Task: estimate the HSE06-D3//r2SCAN+rVV10 result for NEtMe2 adsorbed on α-cristobalite SiO2(101) with 4.9 single silanols per nm² (coverage 0.61 per nm², intact) (remark: the same calculation in r2SCAN+rVV10 missed its lab check).
Answer: adsorption energy (negative if bound) -0.96 eV

Task: estimate the RPBE-D3//r2SCAN+rVV10 result for Al(NMe2)3 adsorbed on hydroxylated monoclinic HfO2(-111), with 2.3 terminal OH and 2.3 bridging OH per nm² (coverage 0.76 per nm², intact) (remark: not checked against measurements; counts from the monomer, though the vapour can be largely dimers).
Answer: adsorption energy (negative if bound) -3.03 eV

Q: What does RPBE-D3//r2SCAN+rVV10 give for adsorbed WOF₄ on hydroxylated alpha-Al₂O₃(0001), 15.3 bridging OH/nm² (non-dissociative adsorption, θ = 0.73 nm⁻²) (remark: not checked against measurements)?
A: The adsorption energy (negative if bound) is -1.21 eV.

Task: estimate the ωB97M-V//r2SCAN+rVV10 result for aniline adsorbed on Si(100)-(2×1), with one Cl on each dimer atom (non-dissociative adsorption, θ = 0.85 nm⁻²) (remark: not checked against measurements).
Answer: adsorption energy (negative if bound) -0.41 eV